{"formula": "Pd5HgSe", "sg": "#123", "xc": "r2SCAN", "bulk resistivity times mean free path along the axis where the product is largest [×10⁻¹⁶ Ω m²]": 26.9}
{"formula": "Cu8Ga", "sg": "#139", "xc": "r2SCAN", "bulk resistivity times mean free path along the axis where the product is largest [×10⁻¹⁶ Ω m²]": 8.29}
{"formula": "La2Mn3CuGe4", "sg": "P-4m2", "xc": "r2SCAN", "bulk resistivity times mean free path along the axis where the product is largest [×10⁻¹⁶ Ω m²]": 59.6}
{"formula": "MgCuSi", "sg": "P4/nmm", "xc": "r2SCAN", "bulk resistivity times mean free path along the axis where the product is largest [×10⁻¹⁶ Ω m²]": 18.2}